1. Rh–CF3C(O)CC(CF3)O bond cleavage in Rh(CF3C(O)CC(CF3)O)(CO)2*, yielding Rh(CO)2* and CF3C(O)CC(CF3)O*, on Rh(100): r²SCAN+rVV10//rev-vdW-DF2 (remark: this method puts whole depositions too far uphill) ΔE of reaction with adsorbates at infinite separation -0.48 eV
2. α-quartz silicon dioxide (space group P3_221), pair made of a S atom occupying an O lattice site and an Al atom occupying a Si lattice site (S_O–Al_Si), charge +3: DFT (r2SCAN) net atomic charge from Bader analysis for one O atom 1.3 Å from the center of the defect -1.38 e, net atomic charge from Bader analysis for one O atom 1.7 Å from the center of the defect -1.35 e, net atomic charge from Bader analysis for one O atom 2.1 Å from the center of the defect -1.60 e, net atomic charge from Bader analysis for one Si atom 3.0 Å from the center of the defect 3.22 e, net atomic charge from Bader analysis for one Si atom 3.2 Å from the center of the defect 3.22 e, net atomic charge from Bader analysis for one Si atom 3.3 Å from the center of the defect 3.10 e
3. Hf(NH)F4* → HfF4* + NH* on Hf/N-terminated HfN(100): harmonic transition-state theory on optB88-vdW//rev-vdW-DF2 (remark: the same calculation in rev-vdW-DF2 missed its lab check on barriers) log10 of the forward rate constant in s⁻¹ at 200 °C -11.9, log10 of the forward rate constant in s⁻¹ at 300 °C -7.6, log10 of the forward rate constant in s⁻¹ at 400 °C -4.6, log10 of the backward rate constant in site⁻¹ s⁻¹ at 300 °C and unit coverages 8.6
4. single Hf atom adsorbed at the B step edge (triangular microfacet) of Al(111): transition-state theory on PBEsol with r²SCAN+rVV10's prefactor (remark: the same calculation in r2SCAN+rVV10 missed its lab check on barriers; the adatom is metastable, as it's lower once it enters or rearranges the surface) terrace hopping rate per path at 25 °C 5.3e+08 s⁻¹, terrace hopping rate per path at 100 °C 2.7e+09 s⁻¹, terrace hopping rate per path at 250 °C 1.8e+10 s⁻¹, terrace hopping rate per path at 400 °C 5e+10 s⁻¹
5. reaction [Al(CH3)2Cl]2(g) + 1/3 [CuI]3(g) → Cu(s) + Al(CH3)2I(g) + Al(CH3)Cl2(g) + CH3(g): ωB97M(2) with measured sublimation enthalpies (remark: the same calculation in ωB97M-V missed its lab check) ΔH_298K for the reaction 2.67 eV
6. pristine MgO(100) surface, ligand transfer O* + COF2 → O-COF* + F*, which hands F to a top Mg atom (originally bonded to 5 O), 1.41 nm² cell: ωB97M-V//r²SCAN+rVV10 (remark: not checked against measurements) initial-state adsorption energy E_ads (negative values indicate binding) -1.40 eV, ΔE_rxn (separated reactants → product) -0.75 eV
7. rutile stannic oxide, pair made of a N atom occupying an O lattice site and a F atom occupying an O lattice site (N_O–F_O), charge +1, spin 1/2, about C2v symmetry, nucleus: F with 3 Sn at 2.16 to 2.24 Å, part of the defect, 2.66 Å from the atom with the most spin: r²SCAN on HSE06 geometries ∫(ρ↑ − ρ↓) dV over the atom's Voronoi cell -0.003 electrons
8. reaction Pt(CH3)2(CO)2* → Pt(CH3)2(CO)* + CO* on Si-terminated PtSi(011) (axes b < a < c) precovered with 17.7 Pt per nm², 1.58 nm² cell: harmonic transition-state theory on optB88-vdW//rev-vdW-DF2 (remark: the same calculation in rev-vdW-DF2 missed its lab check on clean surfaces' barriers; an adsorbed state may be short-lived; it may split as it lands; may be too fast, as any rise to the separated fragments isn't counted) log10 of the forward rate constant in s⁻¹ at 200 °C 11.6, log10 of the forward rate constant in s⁻¹ at 300 °C 11.8, log10 of the forward rate constant in s⁻¹ at 400 °C 12.0